compound & symmetry & case & functional & remark & result & observed \\
\hline
manganese boride (Mn$_{3}$B$_{4}$) & Immm, #71 & - & r2SCAN-L & - & net magnetization 0.88 Bohr magnetons per atom & - \\
Ga$_{4}$Se$_{3}$S & P6$_{3}$mc, #186 & -1.2% (0001) biaxial strain & rVV10 & - & calculated band-gap energy 0.75 eV & - \\
ZrNbBi & I4/mmm & - & HSE06 hybrid DFT & - & E$_{form}$ -0.33 eV per atom & - \\
calcium lead sulfide (Ca$_{2}$PbS$_{3}$) & P$\bar{3}$m1, #164 & - & DFT (PBEsol) & doubtful & frequency of the lowest Γ-point optical mode (negative values denote imaginary frequencies) 63.17 1/cm & - \\
SiN$_{2}$ & Pa$\bar{3}$, #205 & -1.2% (001) biaxial strain & PBE0 & - & calculated band-gap energy 7.62 eV & - \\
titanium manganese rhodium germanide (TiMnRhGe) & F$\bar{4}$3m, #216 & +0.8% (001) biaxial strain & r2SCAN meta-GGA & - & frequency of the lowest Γ-point optical mode (negative values denote imaginary frequencies) 209.0 1/cm & - \\
SrNiSO6 & P312 & - & HISS+SOC & - & bulk modulus K 148 GPa & - \\
Cu$_{2}$Ga$_{2}$Te$_{3}$Se & C2, #5 & - & DFT (PBEsol) & - & E$_{form}$ -0.28 eV per atom & - \\
Ag3AuS2 & R32 & - & HSE06 hybrid DFT & - & calculated band-gap energy 2.05 eV & - \\
strontium carbonate & R3m, #160 & under uniaxial strain of +1% in the [1$\bar{1}$00] direction & DFT (PBEsol) & - & static dielectric constant 8.8 & unstrained SrCO3 (strontianite): static permittivity 8.85 (at 167 kHz) \\
scandium silver indium oxide (ScAg$_{2}$InO$_{4}$) & P$\bar{3}$m1, #164 & - & rMS-RPBEl & - & E$_{form}$ -1.54 eV per atom & - \\
intermetallic ZrAuZn$_{2}$ & P4/mmm, #123 & - & r2SCAN meta-GGA & - & bulk resistivity × MFP, basal plane 7.174 10⁻¹⁶ Ω m²; ρ$_{0λ}$ along c 15.19 10⁻¹⁶ Ω m² & - \\
potassium iridium sulfide (KIrS$_{2}$) & P$\bar{3}$m1, #164 & - & mBEEF & - & E$_{form}$ -0.73 eV per atom & - \\
rubidium iron telluride (RbFeTe$_{2}$) & C2/c, #15 & - & r2SCAN0 & - & calculated band-gap energy 2.35 eV & - \\
intermetallic MgZrIn$_{6}$ & P4/mmm, #123 & - & r2SCAN meta-GGA & - & volume 23.0 Å³ per atom & - \\
SnSiO$_{4}$ & P2/c, #13 & - & rigid-ion Morse (force field) & - & Hill-averaged shear modulus G$_{H}$ 76.62 GPa; E$_{VRH}$ 190.4 GPa; Voigt-Reuss-Hill Poisson ratio ν$_{VRH}$ 0.243; longitudinal sound speed in the polycrystalline material 6.320 km/s; S-wave velocity of the polycrystalline material 3.683 km/s; Debye temperature from elastic constants 558.5 K & - \\
hafnium titanium oxide (Hf$_{3}$TiO$_{8}$) & Immm, #71 & - & optB88-vdW & - & calculated band-gap energy 2.47 eV & - \\
lanthanum scandium oxide (La$_{4}$Sc$_{2}$O$_{9}$) & P$\bar{3}$m1, #164 & - & r2SCAN+D3(BJ)-ATM & - & electron effective mass 1.90 m_0 & - \\
TaTi$_{3}$C$_{2}$N$_{2}$ & P$\bar{6}$m2, #187 & - & PET-OMat-S (machine-learned potential) & - & volume 10.2 Å³ per atom & - \\
intermetallic Mo$_{2}$Ru$_{3}$Al & P4/mmm, #123 & - & r2SCAN meta-GGA & - & ρ$_{0λ}$ along c 14.08 10⁻¹⁶ Ω m² & - \\
TiW & Cmmm & - & DFT (PBEsol) & - & volume 15.6 Å³ per atom & - \\
Mn2GaB6 & R-3m & on the lattice of Al2GaB6 & r2SCAN meta-GGA & - & frequency of the lowest Γ-point optical mode (negative values denote imaginary frequencies) 117.3 1/cm & - \\
intermetallic Ta$_{2}$WAl$_{9}$ & Fmmm, #69 & - & DFT (PBEsol) & - & bulk resistivity at room temperature 46.0 uOhm cm & - \\
Sn$_{4}$Si$_{3}$C & P3m1, #156 & +2.25% (0001) biaxial strain & GFN1-xTB (tight binding) & without LO-TO splitting & highest Γ-point phonon frequency 542 1/cm & - \\